{"formula": "InGaZnO4 in the amorphous phase", "case": "hydroxyl's O at interstitial H (charge +1)", "xc": "r²SCAN with a full core hole", "remark": "such values missed their lab check; a learned potential made the glass; some sites aren't minima in HSE06; some sites include a lasting rearrangement of the glass", "site-to-site variation in the centroid shift of the oxygen K-edge absorption spectrum (1σ, 61 sites) [eV]": 0.19, "mean O K-edge XAS centroid shift for the 4 sites bonded to 1 Ga and 1 Zn, relative to the same atom in the defect-free structure [eV]": 0.82, "mean O K-edge XAS centroid shift for the 7 sites bonded to 1 Ga and 2 Zn, relative to the same atom in the defect-free structure [eV]": 0.82, "mean O K-edge XAS centroid shift for the 6 sites bonded to 2 In and 1 Ga, relative to the same atom in the defect-free structure [eV]": 0.95, "mean O K-edge XAS centroid shift for the 4 sites bonded to 2 In and 1 Zn, relative to the same atom in the defect-free structure [eV]": 0.87, "shift of the centroid of the O K-edge absorption (relative to the same atom without the defect, mean over the 3 sites where it's bonded to 3 In) [eV]": 0.87}